First-principles data

formula & space group & system & functional & remark & result \\
\hline
free pair of neutral potassium and zirconium atoms & - & lowest electronic state found, relative to the separated-atom limit & scalar-relativistic CCSD(T) & not checked against measurements & pair interaction energy at an interatomic distance of 0.9 Å 206.2 eV; pair interaction energy at an interatomic distance of 1 Å 135.4 eV; pair interaction energy at an interatomic distance of 1.1 Å 91.47 eV; pair interaction energy at an interatomic distance of 1.2 Å 62.67 eV; pair interaction energy at an interatomic distance of 1.3 Å 43.45 eV; pair interaction energy at an interatomic distance of 1.4 Å 30.45 eV \\
hexagonal tungsten carbide & P-6m2 & Ni$_\text{W}$, chemical potentials bounded by the elemental phases or spontaneous vacancy formation, competing compounds not considered & r2SCAN meta-GGA & not checked against measurements & Ni impurity formation energy in the W-rich limit, referenced to bulk Ni 3.52 eV; Ni impurity formation energy in the C-rich limit, referenced to bulk Ni 3.06 eV \\
InGaZnO$_4$ (amorphous, low density, 4.75 g/cm³) & - & Ga atom (bonded to 4 O; 3.57 Å from the defect) at an O vacancy holding one H (charge -1; as H on metal; the missing O was bonded to 2 In, 1 Ga and 1 Zn; nearest metals Ga at 1.7 Å, Zn at 2.6 Å, In at 2.6 Å, In at 3.0 Å and Zn at 3.4 Å) & LAK on r2SCAN geometries & such values missed their lab check; a learned potential made the glass; it may ionize in a larger cell; metals trap two of the electrons, and in HSE06 such forms are almost never as stable as charge +1; includes a lasting rearrangement of the glass & ⁷¹Ga quadrupolar coupling constant C_Q 19.1 MHz \\
the aqueous oxidation of the Ge-Si bond of GeH(OH)2-SiH3 (a cluster model of SiGe) by H2O2 & - & 3 further explicit waters, etchant at 1 mol/L, multistep oxidation & r2SCAN-D4/SMD//B3LYP-D4 & this method missed its lab check; no saddle was found, so a constrained structure stands in for it & G$_{rel}$ of the 3rd TS (Si-O bond-forming step, T = 25 °C, zero at separated reactants) 46.6 kJ/mol \\